First-principles data

RbLiTa2O6 (Amm2), -2% biaxial strain in the (001) plane | PET-MAD-S 1.6 (machine-learned potential) | energy relative to the unstrained cell 11.39 meV/atom | mean in-plane stress, positive in tension -7.298 GPa
CsCl-type MnAu, biaxially strained by +3% in the (111) plane | SevenNet-l3i5 (machine-learned potential) | energy relative to the unstrained cell 17.87 meV/atom | mean in-plane stress, positive in tension 5.640 GPa
CuGaSe2 (P63/mmc), -3% biaxial strain in the (0001) plane | DFT-PBEsol | energy relative to the unstrained cell 13.47 meV/atom | mean in-plane stress, positive in tension -3.320 GPa
AsRuO₃ (#160), +1.6% equibiaxial strain in (0001), other strain components zero | PET-MAD-S 1.6 (machine-learned potential) | energy relative to the unstrained cell 6.334 meV/atom | mean in-plane stress, positive in tension 4.618 GPa